Calculated properties

r2SCAN+rVV10 predicts that a free-standing (001) film of 6 cation layers cut from polar orthorhombic (Pca21) ZrO2 (polar axis c, with 1 HF taken up on each face per 27 Å² cell, faces named by its polarization as cut) (remark: not checked against measurements; the film left that phase as it relaxed, and what it became depends on the search) has a mean bond length of OH bound to 2 cations (at the polarization's positive face) of 2.17 Å and a mean Bader charge of OH bound to 2 cations (at the polarization's positive face) of -0.67 e. r2SCAN+rVV10 predicts that a substrate-free Hf<sub>0.5</sub>Zr<sub>0.5</sub>O<sub>2</sub> film 5 cation layers thick, cut parallel to the (211) plane of the antipolar Pbca crystal (indices defined for lattice constants 10.0, 5.2, 5.1 Å, hafnium and zirconium occupying alternate planes, double-sided adsorption with 4 H<sub>2</sub>O per side in a 90 Å² cell) (remark: not checked against measurements; sensitive to the arrangement of H) has a mean bond length of OH bound to 2 cations (at the face with the lower vacuum level) of 2.20 Å, a mean Bader charge of OH bound to 2 cations (at the face with the lower vacuum level) of -0.70 e, a mean bond length of H2O bound to 1 cation (at the face with the lower vacuum level) of 2.29 Å and a mean Bader charge of H2O bound to 1 cation (at the face with the lower vacuum level) of 0.02 e.